Calculated properties

| formula | space group | system | functional | remark | result |
|---|---|---|---|---|---|
| monoclinic (P21/c) ZrO2 with Ce on 9.38% of the cation sites | - | stress-free, one quasi-random Zr29Ce3O64 cell | DFT (r2SCAN) | - | pseudocubic lattice parameter, shortest axis 5.203 Å; intermediate pseudocubic lattice parameter 5.239 Å; largest of the three pseudocubic cell lengths 5.386 Å |
| bare Mo(110) | - | tetrakis(dimethylamido)hafnium adsorbed on a full inhibitor layer of bis(dimethylamino)dimethylsilane (bound by SiMe2(NMe2)2 → SiC6H17N2* + ½ H2; 2.0 per nm²), 1.54 nm² cell | optB88-vdW//r²SCAN+rVV10 | not checked against measurements | molecular ΔE_ads (negative for binding) -0.86 eV |
| a-InGaZnO4 cooled at a rate of 270 × 10¹² K/s | - | In atom (with a share of the trapped electrons; neighbours O at 2.10, 2.11, 2.12 and 2.51 Å; nearest metal Ga at 2.76 Å; 1.8 Å from the defect) at an O vacancy (charge 0; the missing O was bonded to 1 In, 1 Ga and 2 Zn; nearest metals Ga at 1.7 Å, In at 1.8 Å, Zn at 2.5 Å, Zn at 2.6 Å and Ga at 3.4 Å) | LAK on r²SCAN geometries | such values missed their lab check, which had only other elements; a learned potential made the glass | C_Q (e²qQ/h) of ¹¹⁵In -208 MHz; quadrupolar asymmetry 0.82 |
| ferroelectric Pca2_1 Hf0.5Zr0.5O2(001) film sandwiched between Mo(110) electrodes under short-circuit conditions | - | 8 cation planes thick, ordered alloy, bcc Mo strained to fit the film, abrupt single-domain model, polarization counted from cubic fluorite, with 1/2 O removed and 1/2 F added for each outermost cation at its top interface, polarized away from the top interface, at the interface that the polarization points toward | r²SCAN+rVV10 | not checked against measurements; the film reconstructed here | density of atomic contacts across the interface between film-side Zr and electrode-side Mo 13.9 per nm²; length of the shortest contact between zirconium in the film and molybdenum in the electrode 2.79 Å; mean interfacial bond length between film Zr and electrode Mo 3.18 Å |
| GaN:O (P6₃mc) with [O] = 9.2×10²⁰ cm⁻³ (2.08% of N sites) | - | periodically repeated neutral dopants, lattice constants fixed at the undoped r2SCAN values, no SOC | LAK on r²SCAN geometries | the same calculation in HSE06 missed its lab check | Fermi energy measured from the top of the valence band 3.695 eV; blue shift of the absorption edge 1.151 eV; m*_opt (electrons) 0.428 m_0; bare free-carrier plasmon energy 1.72 eV |
| wurtzite GaN with Sc on 33.3% of the cation sites, with the dopants confined to every second basal plane | - | stress-free, Ga32Sc16N48 cell | DFT (PBEsol) | not checked against measurements | longitudinal sound velocity v33^D 7.17 km s⁻¹ |
| the reaction SiH3F* → SiH3* + F* on Si-terminated NiSi2(111) | - | - | harmonic transition-state theory on optB88-vdW//rev-vdW-DF2 | the same calculation in rev-vdW-DF2 missed its lab check on barriers | lg(k_fwd/s⁻¹) at 200 °C 2.0; lg(k_fwd/s⁻¹) at 300 °C 3.7; lg(k_fwd/s⁻¹) at 400 °C 4.9; log10 of the site-normalized backward rate constant in s⁻¹ at unit coverages, 300 °C -3.1; log10 of the reaction probability per gas-surface collision at 300 °C -8.8 |
| isolated neutral Ne–Ga atom pair | - | lowest electronic state found, classical scattering, repulsive part of the potential, Ne projectile on a stationary Ga target, lab-frame energy | scalar-relativistic r²SCAN | not checked against measurements | elastic stopping cross section at 129 eV 121 eV Å²; elastic stopping cross section at 387 eV 214 eV Å²; elastic stopping cross section at 1289 eV 334 eV Å²; elastic stopping cross section at 3868 eV 457 eV Å² |
| gas-phase dissociative ionization e⁻ + AsH2(tBu) → AsH2 + tBu⁺ + 2 e⁻ | - | - | ωB97M-V//ωB97X-D3(BJ) | not checked against measurements | 0 K thermochemical threshold energy 8.99 eV |
| gas-phase reaction Pd(iPr-fmd)2 → Pd(iPr-fmd) + iPr-fmd | - | iPr-fmd: N,N'-diisopropylformamidinato | a collision-limit estimate on ωB97M(2)//PBE0-D3(BJ) | not checked against measurements | upper limit of log10 k∞ (k∞ in s⁻¹) at 200 °C -16.7; upper limit of log10 k∞ (k∞ in s⁻¹) at 300 °C -9.9; upper limit of log10 k∞ (k∞ in s⁻¹) at 400 °C -5.2 |
| Ta(NMe2)5 adsorbed on hydroxylated monoclinic HfO2(-111), with 2.3 terminal OH and 2.3 bridging OH per nm² | - | molecular adsorbate, areal density 0.76 nm⁻² | RPBE-D3//r²SCAN+rVV10 | not checked against measurements; at best metastable, as a reacted form is lower in r2SCAN+rVV10 | binding energy to the surface (negative if bound) -1.23 eV |
| gas-phase dissociation SiMe3(NEt2) → SiMe2(NEt2) + CH3 | - | - | r²SCAN-D4//ωB97X-D3(BJ) | not checked against measurements | bond dissociation energy at 0 K 3.52 eV |
| aqueous cleavage of the Ge-O bond of GeH2(GeH3)-OH (a cluster model of germanium) by H2O2 (keeping its O-O bond) | - | with 3 extra explicit water molecules and 1 M etchant, via an associative route | ωB97M-V/SMD//B3LYP-D4 | this method missed its lab check | free energy of the pre-reaction complex with respect to the isolated reactants at 25 °C 20.0 kJ/mol; Gibbs free energy change for forming the intermediate adduct from the separated reactants at 25 °C 98.6 kJ/mol; ΔGPC relative to isolated reactants (T = 25 °C) 20.2 kJ/mol |
| aqueous-phase H2O2/HF oxidation of the Si–Si bond in a Si(OH)3-SiH3 cluster representing silicon | - | +3 explicit H2O, [preassociated etchant] = 1 M, stepwise oxidation | r²SCAN-D4/SMD//B3LYP-D4 | this method missed its lab check | free energy of the pre-reaction complex with respect to the isolated reactants at 25 °C 7.4 kJ/mol; free energy of TS1 (Si–O formation with H transfer) relative to the isolated reactants at 25 °C 54.5 kJ/mol; Gibbs free energy change for forming the intermediate adduct from the separated reactants at 25 °C 49.5 kJ/mol; free energy of the second transition state (formation of the Si-O bond, cleavage of the Si-Si and O-O bonds and 2 hydrogen transfers) with respect to the isolated reactants at 25 °C 45.6 kJ/mol; ΔGPC relative to isolated reactants (T = 25 °C) -535.9 kJ/mol |
| alpha-Al2O3 | R-3c | interstitial N, charge +1, spin 1, about C1 symmetry, nucleus: O with 4 Al at 1.87 to 1.99 Å, 2.47 Å from the atom with the most spin | hybrid DFT (HSE06) | a lower, rearranged state exists; the ground state is unsure | principal component of A(¹⁷O) with the smallest absolute value -4.47 MHz; ¹⁷O A-tensor eigenvalue of intermediate magnitude -4.54 MHz; ¹⁷O principal hyperfine coupling constant (largest in magnitude) -17.4 MHz; core correction A1c to the ¹⁷O Fermi-contact hyperfine coupling 3.16 MHz |
| β-Si3N4(0001) with 6.0 NH2 and 6.0 NH per nm² | - | Cl atom (in C3H7Cl2Si; bonded to Si; one of 2 alike) of the adsorbed product of the step N-H* + Si(nPr)Cl3 → N-Si(nPr)Cl2* + HCl, coverage 0.67 per nm² | r²SCAN on r²SCAN+rVV10 geometries | the product may have lower forms | ground-state q_Bader(Cl) -0.78 e; final-state Bader charge of Cl, including the core-hole charge 0.00 e; Bader electrons gained by the adsorbate upon core-hole creation (overestimates the charge transfer) 0.15; range of initial-state Cl 2p3/2 core-level shifts among like atoms (max − min) 0.24 eV |
| HBr on Si(111) whose top Si atoms each carry one CH3 | - | molecular adsorbate, areal density 0.87 nm⁻² | r²SCAN+rVV10 | - | Bader net charge on the adsorbed molecule or its fragments -0.01 e; adsorption-induced vacuum level shift 0.28 eV |
| Br⁺ elimination from GeHBr⁺ in vacuum to yield GeH | - | - | ωB97M-V//ωB97X-D3(BJ) | not checked against measurements | D(0 K) 5.89 eV |
| conversion of adsorbed CH3C(O)NC and adsorbed oxygen into adsorbed CH2C(O)NC and adsorbed OH on Ni(111) | - | - | optB88-vdW//rev-vdW-DF2 | not checked against measurements | energy change of the surface reaction, each species adsorbed on its own 1.00 eV |
| gaseous Mo(tBu)F5 | - | name: (tert-butyl)pentafluoromolybdenum | binary-encounter-Bethe (BEB) theory on Hartree-Fock orbitals with an ωB97M-V threshold | not checked against measurements; Hartree-Fock's electronic state may differ from DFT's | σ_max (total electron-impact ionization) 17.2 Å²; E(σ_max) for electron-impact ionization 101 eV |
| aqueous cleavage of the Ti-N bond of Ti(OOH)(OH)2-NHTi(OH)3 (a cluster model of titanium nitride in peroxide) by HO2⁻ (keeping its O-O bond) | - | 3 additional explicit water molecules, 1 M etchant, pathway in which the metal first binds the incoming group | ωB97M-V/SMD//B3LYP-D4 | this method missed its lab check; no saddle was found, so a constrained structure stands in for it; includes the metal's uptake of water; the metal may hold too few waters; forms with a further bridge, which can be much lower, were left out | relative Gibbs energy of TS1 (Ti-O formation, 25 °C, separated reactants taken as zero) -34.3 kJ/mol |
| elementary step *Al(CH3CH(CH2)CH3)Br → *Al(CH3CH(CH2)CH3) + *Br on the Al termination of γ-TiAl(110) | - | - | rev-vdW-DF2 | - | d(Al–Br) at the transition state for the bond being cleaved 3.45 Å; abs(ν_imag) at the TS, rigid slab 17 cm⁻¹; net QTAIM charge on the adsorbate in the transition state -0.82 e; ZPE correction to Ea,fwd 0.00 eV |
| Na2Tl | C2221 | r2SCAN structure, axes a < c < b | PBEsol + Boltzmann transport with a constant mean free path | the same calculation in r2SCAN missed its lab check | effective carrier density derived from the magnitude of the averaged Hall coefficient at 295 K 0.176 ×10²² cm⁻³; Hall mobility μH at 295 K per nanometer of mean free path 3.12 cm²/(V s) |
| amorphous In-Ga-Zn oxide (In:Ga:Zn = 1:1:4) | - | O atom (bonded to 1 Ga and 3 Zn; 3.19 Å from the defect) at an O vacancy (charge 0; the missing O was bonded to 1 Ga and 2 Zn; nearest metals Zn at 1.5 Å, Ga at 1.6 Å, Zn at 1.8 Å, Zn at 3.4 Å and In at 3.6 Å) | DFT (r2SCAN) | such values missed their lab check; a learned potential made the glass | ¹⁷O NMR quadrupolar coupling parameter C_Q 2.34 MHz; quadrupolar asymmetry 0.31 |
| gaseous tetraethoxysilane (Si(OEt)4) | - | Si atom (bonded to 4 O), isolated gas-phase molecule | r²SCAN+rVV10 | - | Si-O bond length (min) 1.62 Å; longest Si–O bond 1.63 Å |
| elementary step Ti(NH3)F3* → Ti(NH3)F2* + F* at the N/Ti-terminated (100) surface of TiN | - | - | r²SCAN+rVV10//rev-vdW-DF2 | this method puts whole depositions too far uphill | energy change of the surface reaction, each species adsorbed on its own 0.63 eV |
| gaseous Si(CF3)4 | - | name: tetrakis(trifluoromethyl)silane | ωB97M-V//ωB97X-D3(BJ) | not checked against measurements; the ion is at best metastable | adiabatic ionization energy 11.65 eV |
| gas-phase silylation reaction BCl3 + Si2H6 → BCl2SiH3 + SiH3Cl | - | - | transition-state theory with Eckart tunneling on PW6B95-D3(BJ)//ωB97X-D3(BJ) | not checked against measurements | log10(k∞/cm³ molecule⁻¹ s⁻¹) at 100 °C -34.7; log10(k∞/cm³ molecule⁻¹ s⁻¹) at 200 °C -30.4; log10(k∞/cm³ molecule⁻¹ s⁻¹) at 300 °C -27.6; log10(k∞/cm³ molecule⁻¹ s⁻¹) at 400 °C -25.6 |
| bare rutile TiO2(110) | - | ordered monolayer of the thiol C4H10S (R-SH → RS* + H*, R = butyl, H* on a surface anion), 3.49 molecules/nm², 2 per cell | rev-vdW-DF2 | not checked against measurements; sensitive to the slab's thickness; protons moved, so the layer isn't quite the equation's product | energy of reaction per attached molecule starting from the unfunctionalised substrate and the gas (negative if downhill) -1.17 eV; area-normalized reaction energy with respect to the uncoated substrate and the vapor (negative values favorable) -4.1 eV/nm² |
| a free-standing (001) film of 4 cation layers cut from polar orthorhombic (Pca21) Hf0.5Zr0.5O2 | - | polar axis c, Hf and Zr in alternate planes, 1×2 cell, with 1 × (O²⁻ added on the positive face and O²⁻ taken off on the negative face) per 53 Å² cell | one-shot HSE06 on r²SCAN+rVV10 orbitals and geometries | not checked against measurements; it may have no barrier to the lower form; only metastable; the k-mesh can miss a band edge | ionization potential of the positively poled surface 8.69 eV; E_vac − E_VBM at the negative polar surface 7.97 eV; EA (positive polar face) 3.74 eV; χ (P⁻ surface) 3.01 eV; calculated band gap (counting any surface states) 4.96 eV |
| germanium substituting for indium together with added hydrogen near the amorphous HfO2/amorphous In3GaZn2O8 interface | - | 3.3 Å into the a-In3GaZn2O8 from interface 1 | hybrid DFT (HSE06) | one site in one model; not checked against measurements | binding energy with respect to atomic H (positive = exothermic binding), q = +1 → +1 1.65 eV |
| AlN(0001) with 0.75 ML NH2 and 0.25 ML NH3 on the top-layer Al sites | - | etch step *Al + *NH2 + HI(g) → *Al-I + NH3(g) (HI turning NH2 into NH3), 1.00 nm² supercell | HSE06-D3(BJ)//r²SCAN+rVV10 | one edge is a state of the slab's back; the polar slab has an unscreened field; the saddle covers only a later part of the step; the saddle may be that of another motion | calculated thin-slab bandgap (transition state, surface states included) 2.36 eV |